NbAu2Co (space group P4/mmm, No. 123), on the lattice of NbIr2Co by DFT-LDA → calculated band-gap energy 0.00 eV